Simulation summary

compound  symmetry  case  theory  remark  result
monoclinic ZnCu2SiSe2Te2  C2, No. 5  -  PBEsol+D3(BJ)  doubtful: it includes the strain energy of another functional's geometry  E_form -0.1 eV/atom
ZrWSi  Fmmm  -  r²SCAN-L  -  density of states N(E) averaged over approximately EF ± 0.4 eV 0.454 states/eV per atom
SnZnCrSe4  Imma  Ge substituting for Sn, 1 in 4  GGA-PBEsol  -  energy of substitution 0.1 eV
Ga2NAs  R3m  (11-20) surface, 7.2 Å film  LDA  -  IP 5.2 eV
monoclinic Ta3CrTi2C6  C2/m, No. 12  neutral Cr-on-Ta antisite (site 1 of 2), 24-atom supercell  PBEsol+DMFT  -  long-time d-shell moment in the paramagnet (maximum over sites) 1.588 Bohr magnetons; largest instantaneous d-electron local moment 2.365 Bohr magnetons
tetragonal Ru4WTi5(110) slab  P4/mmm, No. 123  film 8.6 angstroms in thickness  GGA-PBEsol  -  specific surface energy 2.9 J/m^2
TiW7  P-4m2  Hf substituting for W (site 2 of 3), 1 in 28  r²SCAN  -  density of states N(E) averaged over approximately EF ± 0.4 eV 0.660 states/eV per atom
SnTi5  -  (100)-oriented film, thickness ~8 Å, Hf replacing the outermost Ti atoms  HISS  -  calculated bandgap energy 0.0 eV
rhombohedral NiPtRu2(11-20) slab  R3m, No. 160  film 4.0 angstroms in thickness  GGA-PBEsol  -  work function Φ 4.8 eV
monoclinic La3NTe3  C2/m, No. 12  P substitutional on Te (next to 5 La and 1 Te), with 16.7% phosphorus  r²SCAN  -  total magnetization of the cell 1 Bohr magnetons; maximum spin magnetic moment on a single atom 0.366 Bohr magnetons
tetragonal Ti5CN4  I4/mmm, No. 139  -  r²SCAN+rVV10  -  density of states N(E) averaged over approximately EF ± 0.4 eV 0.380 states/eV per atom
tetragonal ScLa4(110) slab  I4/mmm, No. 139  film 7.7 angstroms in thickness  HSE06  doubtful: it includes the strain energy of another functional's geometry  specific surface energy 0.8 J/m^2